crystal  space group  case  functional  phonon frequency below which 50% of the heat is carried for a grain size of 100 nm [cm-1]  phonon frequency below which 90% of the heat is carried for a grain size of 100 nm [cm-1]
LaSiBO5  P31  at 600 K  r2SCAN meta-GGA  74  628